Calculated properties

- Cd2HgZnS4 (P-4m2): r²SCAN lowest optical phonon at the zone centre (negative if imaginary) 23.32 cm⁻¹, mean lattice thermal conductivity at 300 K 1.834 W/(m K), lattice thermal conductivity across the c axis at 300 K 2.220 W/(m K), lattice thermal conductivity along the c axis at 300 K 1.062 W/(m K), mean lattice thermal conductivity at 300 K with a single isotope of each element 1.871 W/(m K)
- Fe$_2$GaV (Fm$\bar{3}$m), -1.5% biaxial strain in the (001) plane: r2SCAN+SOC density of states within about 0.2 eV of the Fermi level 0.039 states/eV per atom, energy relative to the unstrained cell 7.569 meV/atom, mean in-plane stress, positive in tension -7.215 GPa
- Zr$_2$SiN (R$\bar{3}$m): GGA-PBEsol energy of formation -1.22 eV per atom
- ZrV$_2$N (P4/nmm): LAK theoretical band gap 0.00 eV
- SrPbSe$_2$ (R$\bar{3}$m), on the lattice of BaPbSe2: HSE theoretical smallest direct gap 2.139 eV
- RaPbWO6 (P312): r²SCAN volume 17.1 Å³ per atom
- SnGe2Si2C (P1): GGA-PBEsol density of states within about 0.4 eV of the Fermi level 0.082 states/eV per atom, highest zone-centre vibration of the computed cell 775.7 cm⁻¹, energy of mixing from Ge3Si2C and Sn3Si2C in the Imm2 structure -4.397 meV/atom
- TiTa$_2$W$_3$ (Amm2): PET-MAD-S 1.6 (machine-learned potential) bulk modulus 176 GPa
- Na$_2$Mg$_2$SbBi (P4mm): vdW-DF energy of formation -0.51 eV per atom
- YIn$_2$GaO$_6$ (P$\bar{6}$m2): GGA-PBEsol (remark: doubtful) hole mass (harmonic mean over directions) 1.833 m_e
- CoPdSn$_4$ (P4/mmm): mBEEF energy of formation -0.30 eV per atom
- Li$_2$SrSe$_2$ (P$\bar{3}$m1): HSE volume 23.1 Å³ per atom